Simulation summary

With r2SCAN+rVV10, we obtain for Y₈SnBi₅ in I4̄, #82 a saturation magnetic polarisation Js of 0.14 T and a spin polarization P at the Fermi energy of 93 %.

With r2SCAN+rVV10, we obtain for Cs₂LiTlBr₆ in Fm3̄m, #225 a number of 5p electrons per cesium atom in filled states of 6.0, a band center ε_5p − E_VBM of occupied Cs states of -6.44 eV, a number of 6s electrons per thallium atom in filled states of 1.1, a band center ε_6s − E_VBM of occupied Tl states of -5.77 eV, a number of 6p electrons per thallium atom in filled states of 1.4 and a number of 4p electrons per bromine atom in filled states of 5.5.

Calculations on SrCaRu₂O₈ in P3̄m1, #164 with r2SCAN yield a size of the Ca NMR quadrupolar coupling CQ of 2.87 MHz, a Ca NQR frequency ν_NQR (highest line) of 0.615 MHz, a zz component of the Ru electric-field-gradient tensor in its principal axis system of 3.42 ×10²¹ V/m², a (Vxx − Vyy)/Vzz at the Ru site of 0.03, a size of the Ru NMR quadrupolar coupling CQ of 38.0 MHz and a Ru NQR frequency ν_NQR (highest line) of 11.4 MHz.

With r2SCAN, we obtain for Eu₃V₂O₈ in C2, #5 an electron effective mass in a direction tilted 14 degrees from the perpendicular to the ab plane of 3.2 mₑ, a b-axis electron effective mass of 4.3 mₑ and an electron effective mass along a direction 14° from [100] of 4.4 mₑ.

With r2SCAN, we obtain for LaAg6Zn2 in P4/mmm a cell volume per atom of 19.2 Å³ per atom.

With r2SCAN+U, we obtain for Rb₂WF₇ in C2/c, #15 an electron DOS effective mass of 17 mₑ, an effective conduction band density of states (300 K) of 1.8e+21 cm^-3, a gap to the next-higher conduction band in the same spin channel of 0.00 eV, an energy separation to the opposite-spin conduction band minimum of 0.54 eV, a hole DOS mass mdh of 14 mₑ and a valence band effective density of states Nv at 300 K of 1.3e+21 cm^-3.

Calculations on Mg2MnAsO6 in P1 with r2SCAN+U yield an E_hull of 92 meV per atom and a density of 4.65 g/cc.

Calculations on Ni₆SnSb in P4/mmm, #123 with r2SCAN yield a mean Bader effective charge QB of Ni of -0.15 e, a mean Bader effective charge QB of Sn of 0.56 e and a mean Bader effective charge QB of Sb of 0.34 e.

With r2SCAN, we obtain for Mg₁₆IrAl₁₂ in R3m, #160 a theoretical band gap with SOC of 0.00 eV.

With r2SCAN+rVV10, we obtain for Ta₂P₃Se₈ in Pbam, #55 a ρ × λ (worst axis) of 131 ×10⁻¹⁶ Ω m².

Calculations on Y₃CuZn₂ in Cmmm, #65 with r2SCAN yield a reflectivity (450 nm) of 43 %, a reflectivity (550 nm) of 45 %, a reflectivity (633 nm) of 48 % and a reflectivity (650 nm) of 48 %.

With r2SCAN, we obtain for CaMoNiP₂ in I4̄m2, #119 a plasma frequency of 3.32 eV, an rms electron group velocity at EF of 4.16 ×10⁵ m/s, a ρ0λ product of 18.8 ×10⁻¹⁶ Ω m², a minimum plasma frequency of 2.99 eV, a maximum plasma energy ħω_p of 3.48 eV and a ρ × λ (best axis) of 17.6 ×10⁻¹⁶ Ω m².